PET-OMat-S (machine-learned potential) gives a C3Si2W(100) slab (space group Imm2) (slab thickness = 4.6 Å) an E_surf of 1.8 J/m². optPBE-vdW predicts that a (001) slab of plattnerite (lead dioxide) (slab thickness = 8.5 Å) (remark: doubtful: it includes the strain energy of another functional's geometry) has an E_surf of 1.2 J/m². DFT (r2SCAN) predicts that a CuNiZr4(100) slab (space group I422) (slab thickness = 6.5 Å) has an E_surf of 1.9 J/m². DFT (r2SCAN) gives a LaNiS3Sc(010) slab (space group P21/m) (slab thickness = 9.3 Å) an E_surf of 1.0 J/m². hybrid DFT (HSE06) gives an AsNV2(11-20) slab (space group P63/mmc) (slab thickness = 6.1 Å) (remark: doubtful: it includes the strain energy of another functional's geometry) an E_surf of 1.5 J/m². DFT (LDA) gives the (100) surface of TaMo (space group C2/m) (15.9 Å film) (remark: doubtful: it includes the strain energy of another functional's geometry) an E_surf of 3.3 J/m². DFT (PBEsol) predicts that an As2O2Sr2Zn3(100) slab (space group I4/mmm) (slab thickness = 4.1 Å) has an E_surf of 0.9 J/m². DFT (LDA) predicts that the (100) surface of Ag4Cu (space group Cmcm) (7.9 Å film) (remark: doubtful: it includes the strain energy of another functional's geometry) has an E_surf of 1.5 J/m². hybrid DFT (HSE06) predicts that the (11-20) surface of SrCaNCl (space group R3m) (11.2 Å film) has an E_surf of 0.8 J/m². optPBE-vdW predicts that a Ge2Pd7Sc(100) slab (space group I4/mmm) (slab thickness = 8.0 Å) (remark: doubtful: it includes the strain energy of another functional's geometry) has an E_surf of 1.4 J/m². WC gives a KSe2V(11-20) slab (space group P63/mmc) (slab thickness = 6.9 Å) (remark: doubtful: it includes the strain energy of another functional's geometry) an E_surf of 0.4 J/m². DFT (PBEsol) predicts that an InPu2Rh2(100) slab (space group P4/mbm) (slab thickness = 3.7 Å) has an E_surf of 1.5 J/m². DFT (PBEsol) predicts that an AgPt5(110) slab (space group P4/mmm) (slab thickness = 7.8 Å) has an E_surf of 2.1 J/m². DFT (r2SCAN) gives an Al2In2NP3(11-20) slab (space group P3m1) (slab thickness = 9.6 Å) an E_surf of 0.7 J/m². HISS gives the (001) surface of TlHgCl3 (space group Pnma) (13.9 Å film) (remark: doubtful: it includes the strain energy of another functional's geometry) an E_surf of 0.1 J/m². hybrid DFT (HSE06) gives a GeTaTi(001) slab (space group I4/mmm) (slab thickness = 14.1 Å) (remark: doubtful: it includes the strain energy of another functional's geometry) an E_surf of 1.6 J/m². HSEsol predicts that a HgMgS2(010) slab (space group Pmc21) (slab thickness = 14.0 Å) (remark: doubtful: it includes the strain energy of another functional's geometry) has an E_surf of 0.3 J/m². MEAM (force field) predicts that a L12 Cu3Pt(111) slab (slab thickness = 4.2 Å) has an E_surf of 1.4 J/m². DFT (PBEsol) gives a Mo5W4(110) slab (space group I4/mmm) (slab thickness = 6.7 Å) an E_surf of 3.4 J/m². TM predicts that an Ir2Ti(010) slab (space group Cmmm) (slab thickness = 11.8 Å) has an E_surf of 3.4 J/m². DFT (PBEsol) gives a Mo3Ta4(100) slab (space group C2/m) (slab thickness = 10.1 Å) an E_surf of 3.2 J/m². PET-OMat-S (machine-learned potential) predicts that an Al3Sr2Zn(010) slab (space group Cm) (slab thickness = 9.4 Å) has an E_surf of 0.7 J/m². BEEF-vdW gives the (110) surface of Y5PtTe4 (space group I4/mmm) (11.9 Å film) (remark: doubtful: it includes the strain energy of another functional's geometry) an E_surf of 0.5 J/m². LDA (VWN) predicts that a Ni3Ta(10-10) slab (space group P63/mmc) (slab thickness = 8.8 Å) (remark: doubtful: it includes the strain energy of another functional's geometry) has an E_surf of 2.8 J/m².